Calculated properties

At the r2SCAN level, Ba2SrV2O8 (R3m, No. 160) shows a shear elastic modulus of 32 GPa and a modulus of elasticity in tension of 84 GPa.

At the r2SCAN+rVV10 level, the (110) facet of CdZn3Te4 (P-43m, No. 215) shows a semilocal EA of 3.85 eV and a semilocal ionisation potential IP = E_vac − E_V of 5.42 eV.

According to r2SCAN, Sc3Fe2Si3 (Cmcm, No. 63) has a largest atomic magnetic moment of 1.81 μB, a volume magnetization μ_0M of 0.00 T, a Fermi-level spin polarization magnitude of 0.00 % and a FM stabilisation energy against the most favourable competing order of -85 meV per magnetic atom.

At the r2SCAN+rVV10 level, ZnAs2O4 (zinc metaarsenite) (P2_1/c, No. 14) shows a formation energy of -1.4 eV atom⁻¹.

According to r2SCAN, Cu9Au5 (C2/m) has a crystal density of 13.47 g/cc, an energy relative to competing phases of 8 meV/atom, a cohesion energy of 3.75 eV atom⁻¹ and an electronic DOS g(E_F) of 0.27 per eV per atom.

According to r2SCAN+rVV10, YGaS3 (Ama2) has a magnetic moment of 0.0 μB/atom.

According to r2SCAN, the (01-12) facet of Lu2Fe3Al (R-3m, No. 166) has a surface energy σ of 1.7 J/m^2.

According to r2SCAN, the (10-11) facet of 312 MAX phase Hf3SnC2 has a surface energy σ of 2.1 J/m^2.

At the PBEsol level, Ta3Ga2N (P4_132, No. 213) shows a formation energy of -0.6 eV atom⁻¹.

According to r2SCAN, ScRh2Al (Fm-3m, No. 225) has a shear elastic modulus of 95.8 GPa and a modulus of elasticity in tension of 244 GPa.

At the the study of adsorption in the RPA (on RPBE's orbitals and r2SCAN's structures) level, the (110) facet of TiGe2O6 (C2/c, No. 15) (sites: 1) shows a ΔE_ads of CO at the RPA level of -0.23 eV.

According to r2SCAN, the (0001) facet of TaNi7 (P-6m2, No. 187) has a surface energy σ of 2.2 J/m^2.